Simulation summary

Formula	System	Method	Remark	ΔE$_B$(W 4f7/2) relative to W bound to 6 F in WF$_6$(g) [eV]
partially F-terminated AlN(0001) (three F to every four top Al atoms)	W atom (bonded to 6 F, and to F of the surface) of intact adsorbed WF6, coverage 1.00 per nm²	PBEsol ΔSCF on r2SCAN+rVV10 geometries	not checked against measurements; the slab has an unscreened polarization field; a bond of the surface opens; less sure, as electrons probably drifted into a level that the hole pulls down; less sure for a transition metal in a compound	-0.96